First-principles data

According to r²SCAN+rVV10, the etch step (*Si)SiH2Cl → *SiCl + SiH2(g) (SiH2 leaving) on H-Si(111) surface with each top Si atom singly terminated (1.15 nm² surface cell) has a post-reaction outward dipole of the simulation cell minus that of the pre-reaction surface (any gas-phase product excluded) of -0.03 e Å.